First-principles data

Formula  Symmetry  System  Functional  Result  experimental value
tin diselenide  #166  -  TPSSh  theoretical direct band gap 1.165 eV  SnSe2 (CdI2 type, P-3m1): smallest direct gap = 1.62 eV (single crystal, 300 K, forbidden direct transitions, optical absorption edge)
Ba₃InO₄F  #140  -  DD-r2SCANH  theoretical direct band gap 6.033 eV  -
BeZnS₂  #115  [001] axis strained uniaxially by +3%  HSE06 hybrid DFT  theoretical direct band gap 4.317 eV  -
TiSi5C6  P3m1  -  HISS  theoretical direct band gap 2.676 eV; harmonic average of the effective mass of holes over crystal directions 0.711 m_e; Hill-averaged shear modulus GH 112.4 GPa; VRH-averaged elastic modulus E 290.2 GPa; stiffness matrix element C11 498.3 GPa; stiffness matrix element C12 118.6 GPa  -
ordered AlAs₀.₄P₀.₆  #160  (0001) plane strained biaxially by -0.75%  DD-r2SCANH  theoretical direct band gap 3.300 eV  -
InGa₂P₂As  #119  at p = 2 GPa  GW (G0W0@r2SCAN)  theoretical direct band gap 1.823 eV  -
K₂NaSb  #216  -  HSE06 hybrid DFT  theoretical direct band gap 1.274 eV  -
CsIrS2  R3m  -  HSE06 hybrid DFT  theoretical direct band gap 2.469 eV  -
Sr₆Ca₂N₄Se  #160  -  HSE06 hybrid DFT  theoretical direct band gap 0.771 eV  -
BaSr₅SO₃Te₂  #8  -  r2SCAN meta-GGA  theoretical direct band gap 1.666 eV  -
BaSr₂ZnSi₂O₈  #164  (112̄0) plane strained biaxially by -0.75%  DFT-LDA  theoretical direct band gap 4.634 eV  -
Cd4ZnSeTe4  I-4m2  -0.75% biaxial strain in the (001) plane  r2SCAN0  theoretical direct band gap 2.368 eV  -
CsLiZnO2  I-4m2  -  r2SCAN meta-GGA  theoretical direct band gap 3.180 eV  -
ordered TiSi₀.₅Ge₀.₅O₄  #119  -  HSE06 hybrid DFT  theoretical direct band gap 4.459 eV  -
ordered BaTe₀.₆S₀.₂Se₀.₂  #8  sheared by +5.4% between the [001] and [010] axes  DFT (PBEsol)  theoretical direct band gap 1.708 eV  -
Cs₃Ag₂Cl₂Br₃  #139  [110] axis strained uniaxially by +1%  AM05  theoretical direct band gap 2.430 eV  -
K2TeSe3  Cc  -  HISS  theoretical direct band gap 2.929 eV  -
calcium orthostannate  #11  at p = 4 GPa  r2SCAN meta-GGA  theoretical direct band gap 3.183 eV  Ca2SnO4 (Pbam) at ambient pressure: band gap = 5.05 eV
ordered Mg₂Sn₀.₅Ge₀.₅O₄  #216  -  DFT-LDA  theoretical direct band gap 2.635 eV  -
CaBi₂HfO₆  #146  at p = 6 GPa  HSE06 hybrid DFT  theoretical direct band gap 4.287 eV  -
BaCaZnBi2  Cmc21  -  HSE06 hybrid DFT  theoretical direct band gap 0.493 eV  -
K₂RhO₂F  #164  -  HSE06 hybrid DFT  theoretical direct band gap 3.752 eV  -
K4Cu4SeS3  Imm2  -2.4% biaxial strain in the (010) plane  HSE06 hybrid DFT  theoretical direct band gap 1.400 eV; strain energy Es 12.04 meV per atom; average of the two in-plane principal stresses (tension taken as positive) -3.721 GPa  -
zincblende aluminum antimonide  -  -  DFT (PBEsol)  theoretical direct band gap 1.449 eV  smallest direct gap = 2.3 eV (zincblende, 0 K, at zone centre)